GaErO₃ [Cmcm] by r²SCAN (remark: 4f levels left out) => calculated E_g 4.13 eV
HgBiS₂Br [C2/m] by DD-r2SCANH with spin-orbit coupling => calculated E_g 1.93 eV
CoTiHfH₄ [R3m] by r2SCANh => calculated E_g 0.64 eV
AuIBr [P1̄] by optB86b-vdW => calculated E_g 0.59 eV
Mn₂Li₉N₈ [Pmm2] by GGA-PBE => calculated E_g 0.00 eV
AlLa₂Si₂ [Immm] by r²SCAN => calculated E_g 0.00 eV
Na3NbO4 [C2/m] by HSE => calculated E_g 5.67 eV
HgRb₂SiTe₄ [I4̄2m] by HSE => calculated E_g 1.72 eV
CsLu3O4Br2 [P4/mmm] by r2SCAN+rVV10 => calculated E_g 1.99 eV
PtPdK₄Te₄ [Pmmm] by HSE => calculated E_g 0.99 eV
Al₃AgTe₅ [P4̄] by HSE => calculated E_g 1.47 eV
V₃Cl₅F [P1̄] by r2SCAN+U+rVV10 => calculated E_g 2.87 eV